Simulation summary

At the r2SCAN+rVV10 level, an isolated Ta adatom at the A step of stepped Zr(0001) (square microfacet) (remark: this method missed its lab check on barriers; the adatom is metastable, as it's lower once it enters or rearranges the surface; it may sink or react before it hops; the slab's magnetism may be an artefact) shows a hopping barrier along the step's foot of 0.498 eV.